Simulation summary

the reaction 4 Zn(C2H5)2(g) + MoI4(g) → Mo(s) + 4 Zn(C2H5)I(g) + 4 C2H4(g) + 2 H2(g) was studied in RPBE//rev-vdW-DF2 (remark: this method missed its lab check, putting depositions too far uphill), where its electronic reaction energy equals -0.44 eV, its reaction free energy with each gas at 1 bar (200 °C) equals -4.20 eV, its reaction free energy with each gas at 1 bar (300 °C) equals -4.86 eV and its reaction free energy with each gas at 1 bar (400 °C) equals -5.52 eV.
the reaction Ru(acac)3(g) + 3/2 Si2H6(g) → Ru(s) + 3 SiH3OC(CH3)(CHC(CH3)(O))(g) (acac: acetylacetonate) was studied in RPBE//rev-vdW-DF2 (remark: this method missed its lab check, putting depositions too far uphill), where its electronic reaction energy equals -1.53 eV, its reaction free energy with each gas at 1 bar (200 °C) equals -1.98 eV, its reaction free energy with each gas at 1 bar (300 °C) equals -2.08 eV and its reaction free energy with each gas at 1 bar (400 °C) equals -2.18 eV.